Calculated properties

formula  space group  functional  volume [Å³ per atom]
YAuAgMg  F$\bar{4}$3m  r2SCAN meta-GGA  21
Ga5N3As2  R3m  DFT (PBEsol)  15